| compound | symmetry | case | theory | remark | result |
|---|---|---|---|---|---|
| BeCN2 | #119 | biaxially strained by +1.5% in the (001) plane | optB86b-vdW | - | calculated smallest valence-to-conduction band gap at the same k-point 4.176 eV |
| Cd2Al | #189 | lattice parameters set to Ag2Al values | PBEsol | - | calculated band gap 0.00 eV |
| SrPt3Sn2 | #191 | - | PET-MAD-S 1.6 (machine-learned potential) | - | C44 46.37 GPa; polycrystalline Poisson's ratio ν (Hill average) 0.314; polycrystalline longitudinal elastic wave velocity v_l 3.930 km s⁻¹; v_t (polycrystal) 2.048 km s⁻¹; Debye temperature Θ_D from the average sound velocity 247.2 K |
| RbSc2Cl7 | #65 | under biaxial strain of +3% in the (001) plane, other dimensions fixed | PBEsol | - | lowest optical phonon frequency at Γ (imaginary shown as negative) 36.47 cm-1; average high-frequency dielectric constant 3.693; n_avg (long-wavelength limit, mean over directions) 1.922 |
| PbZn3STe3 | #160 | - | MACE-MPA-0 (machine-learned potential) | - | enthalpy of formation -0.43 eV per atom |
| InAl4P3As2 | #44 | under biaxial strain of -3.6% in the (001) plane, other dimensions fixed | PBEsol | without LO-TO splitting | maximum zone-center phonon frequency (no LO-TO splitting) 484 cm-1 |
| KNaLiVS4 | I-4 | - | PBEsol | - | low-frequency dielectric constant 10.3 |
| HfPdNiAl | #216 | - | SevenNet-l3i5 (machine-learned potential) | - | atomic volume 15.4 A^3/atom |
| Ga4SiO8 | #12 | biaxially strained by +1.5% in the (001) plane | r2SCAN | - | longest center-to-vertex distance in the Si coordination polyhedron 1.896 angstrom; relative change in the (001) interplanar spacing -1.002 % |
| Sn3Ge8Pb | #156 | - | GFN1-xTB (tight binding) | - | shear modulus (VRH average) 20.95 GPa; Hill Young's modulus E_H 56.49 GPa; C11 87.60 GPa; C12 54.54 GPa; C13 39.82 GPa; C33 116.4 GPa |
| SrScZn4 | #47 | - | r2SCAN | - | calculated band gap 0.00 eV |
| Li4SrSb2 | R-3m | +1.5% shear strain between [1-100] and [0001] | r2SCAN | without LO-TO splitting | maximum zone-center phonon frequency (no LO-TO splitting) 388 cm-1 |
| SrCu3Si2 | #191 | - | vdW-DF2 | - | lowest optical phonon frequency at Γ (imaginary shown as negative) 76.38 cm-1 |
| SiCN2 | #31 | biaxially strained by +1% in the (001) plane | r2SCAN | - | atomic volume 9.0 A^3/atom |
| HfCu3S4 | P-43m | - | r2SCAN | without LO-TO splitting | maximum zone-center phonon frequency (no LO-TO splitting) 386 cm-1 |
| Li2Zn2AsP | Cm | +2.4% uniaxial strain along [100], other dimensions held | r2SCAN | - | mean nearest-neighbour distance 2.499 angstrom; shortest Zn–neighbor distance in the first coordination shell 2.426 angstrom; longest center-to-vertex distance in the Zn coordination polyhedron 3.100 angstrom |